Simulation summary

We ran rev-vdW-DF2 on HfH(NH)F adsorbed on Hf/N-terminated HfN(100) and found that its length of the Hf–N bond in the adsorbed state is 1.99 Å and its length of the N–H bond in the adsorbed state is 1.02 Å.